The band of the antisymmetric Ti-Cl stretch of Cl bonded to Ru and Ti (one mode per cell) at the reacting site before the step TiCl2* → TiCl* + Cl* (earlier: TiCl4 dissociates at its bond to Cl, then the fragment gives Cl to the face) on clean Ru(0001) surface (cell area 1.0 nm²) was studied in rev-vdW-DF2 (remark: not checked against measurements), where its absolute IR intensity A per cell (E-field perpendicular to the surface) equals 0.0 km/mol.

Within r2SCAN+rVV10, the band of the skeletal bend at N bonded to Al, two C and Hf (mixed with the Hf-N stretch of N bonded to Al, two C and Hf; Al-N stretch of N bonded to Al, two C and Hf; the lower in wavenumber of 2 such; one mode per cell) at the reacting site after the step Hf(NMe2)4 → Hf(NMe2)3* + NMe2* on clean Al(111) surface (cell area 1.1 nm²) (remark: not checked against measurements; the product may have lower forms) is found to have an absolute IR intensity A per cell (E-field perpendicular to the surface) of 1.8 km/mol.

The band of the bend of OH bonded to two Zn (mixed with the Mo-O stretch of O bonded to Ga and Mo; one mode per cell) at the reacting site before the step O-H* + O-MoO2Cl* → (O)2MoO2* + HCl (earlier: MoO2Cl2 binds at O-H and loses Cl as HCl) on a-InGaZnO4 with 6.9 surface OH sites per nm² (cell area 1.2 nm²) was studied in rev-vdW-DF2 (remark: not checked against measurements; one small patch, and a learned potential made the glass), where its absolute IR intensity A per cell (E-field perpendicular to the surface) equals 0.0 km/mol.

Within rev-vdW-DF2, the band of the Si-H stretch of SiH bonded to two Ge and Si (one mode per cell) at the reacting site after the step Si2H6(g) → Si2H5* + H* (at the two atoms of one dimer (bare Si and bare Si)) on clean Si0.5Ge0.5(001)(2×1) (cell area 2.5 nm²) (remark: not checked against measurements; the product may have lower forms) is found to have an absolute IR intensity A per cell (E-field perpendicular to the surface) of 9.8 km/mol.

The band of the O-H stretch of OH bonded to Si (3 modes per cell) at the reacting site after the step O-H* + SiMe3(NMe2) → O-SiMe3* + HNMe2 on Si(111) with a full monolayer of OH groups in on-top sites (cell area 1.2 nm²) was studied in PBEsol (remark: not checked against measurements; an idealized termination; the product may have lower forms), where its absolute IR intensity A per cell (E-field perpendicular to the surface) equals 83 km/mol.

Within PBEsol, the band of the bend of OH bonded to Si (one mode per cell) at the reacting site before the step Hf-O-H* + InMe3 → Hf-O-InMe2* + CH4 (earlier: HfCl4 binds at O-H and loses Cl as HCl, then H2O replaces the grafted group's Cl with OH, releasing HCl (three times)) on alpha-cristobalite SiO2 (101) surface carrying 4.9 × 10¹⁴ single silanols/cm² (cell area 1.6 nm²) (remark: not checked against measurements) is found to have an absolute IR intensity A per cell (E-field perpendicular to the surface) of 21 km/mol.

The band of the C-H stretch of CH bonded to two C and Mo (2 modes per cell) at the reacting site after the step C5H5* → C5H4* + H* (earlier: Cp is adsorbed alone) on clean Mo(110) surface (cell area 1.1 nm²) was studied in PBEsol (remark: not checked against measurements; the product may have lower forms), where its absolute IR intensity A per cell (E-field perpendicular to the surface) equals 0.1 km/mol.

The band of the bend of CH bonded to two C and W (the lower in wavenumber of 2 such; 2 modes per cell) at the reacting site after the step RuCp2 → Ru(C5H5)* + C5H5* on clean W(110) surface (cell area 1.1 nm²) was studied in PBEsol (remark: not checked against measurements; the product may have lower forms), where its absolute IR intensity A per cell (E-field perpendicular to the surface) equals 0.1 km/mol.

Within PBEsol, the band of the antisymmetric Hf-O stretch of O bonded to Hf and three Zn (mixed with the Zn-O stretch of O bonded to Hf and three Zn; one mode per cell) at the reacting site after the step HfCl4 → HfCl3* + Cl* on bare wurtzite-type ZnO(10-10) (cell area 1.3 nm²) (remark: not checked against measurements; the product may have lower forms; less sure, as it couples to atoms that were held) is found to have an absolute IR intensity A per cell (E-field perpendicular to the surface) of 0.3 km/mol.

Within rev-vdW-DF2, the band of the antisymmetric N-C stretch of CH3 bonded to N (mixed with the rock of CH3 bonded to N; the higher in wavenumber of 2 such; one mode per cell) at the reacting site before the step NMe2* + H* → HNMe2 (earlier: HNMe2 dissociates at a bond to H) on bare Ir(111) (1.0 nm² cell) (remark: not checked against measurements) is found to have an absolute IR intensity A per cell (E-field perpendicular to the surface) of 0.0 km/mol.

Within r2SCAN+rVV10, the band of the wag of NH2 bonded to Ru and Si (mixed with the twist of NH2 bonded to Ru and Si; one mode per cell) at the reacting site after the step Ru(chd)(CO)3 → Ru(chd)(CO)2* + CO (chd = 1,3-cyclohexadiene) on (0001) surface of β-Si3N4 bearing 6.0 NH2 and 6.0 NH per square nanometer (cell area 1.5 nm²) (remark: not checked against measurements; the product may have lower forms) is found to have an absolute IR intensity A per cell (E-field perpendicular to the surface) of 60 km/mol.

Within PBEsol, the band of the bend of OH bonded to two Hf (the lower in wavenumber of 2 such; one mode per cell) at the reacting site before the step O-H* + AlEt3 → O-AlEt2* + C2H6 on OH-covered monoclinic HfO2(-111) (2.3 terminal OH nm⁻², 2.3 bridging OH nm⁻²) (cell area 1.3 nm²) (remark: not checked against measurements) is found to have an absolute IR intensity A per cell (E-field perpendicular to the surface) of 25 km/mol.

Within r2SCAN+rVV10, the band of the Mo-O stretch of O bonded to Mo (one mode per cell) at the reacting site after the step MoO2Cl2 → MoO2Cl* + Cl* on clean β-Ga2O3(010) surface (cell area 1.4 nm²) (remark: not checked against measurements; other bonds also changed, which the equation doesn't show; the product may have lower forms) is found to have an absolute IR intensity A per cell (E-field perpendicular to the surface) of 61 km/mol.

Within r2SCAN+rVV10, the band of the skeletal bend at La bonded to eight O (mixed with the Hf-O stretch of OH bonded to Hf and two La; bend of OH bonded to three La; one mode per cell) at the reacting site after the step O-H* + HfCl4 → O-HfCl3* + HCl on hydroxyl-terminated hexagonal La2O3(0001) with a surface OH density of 10.0 nm⁻² (cell area 1.2 nm²) (remark: not checked against measurements; one of several forms of this termination; the product may have lower forms) is found to have an absolute IR intensity A per cell (E-field perpendicular to the surface) of 0.7 km/mol.

Within PBEsol, the band of the skeletal bend at CH bonded to two C and Rh (mixed with the antisymmetric Rh-C stretch of CH bonded to two C and Rh; Rh-C stretch of CH bonded to two C and Rh; the 3rd highest in wavenumber of 3 such; one mode per cell) at the reacting site after the step RuCp2 → Ru(C5H5)* + C5H5* on clean Rh(111) surface (cell area 1.0 nm²) (remark: not checked against measurements; the product may have lower forms) is found to have an absolute IR intensity A per cell (E-field perpendicular to the surface) of 0.0 km/mol.

The band of the bend of CH bonded to two C and two Ta (mixed with the C-C stretch of CH bonded to two C and two Ta; the 7th highest in wavenumber of 9 such; one mode per cell) at the reacting site after the step RuCp2 → Ru(C5H5)* + C5H5* on bare Ta(110) (1.2 nm² cell) was studied in rev-vdW-DF2 (remark: not checked against measurements; the product may have lower forms), where its absolute IR intensity A per cell (E-field perpendicular to the surface) equals 0.6 km/mol.

Within PBEsol, the band of the antisymmetric Hf-N stretch of N bonded to two C and Hf (mixed with the rock of CH3 bonded to N; one mode per cell) at the reacting site after the step O-H* + Hf(NMe2)4 → O-Hf(NMe2)3* + HNMe2 on hydroxylated MgO(111), with 13.1 bridging OH per nm² (0.9 nm² cell) (remark: not checked against measurements; the product may have lower forms) is found to have an absolute IR intensity A per cell (E-field perpendicular to the surface) of 0.0 km/mol.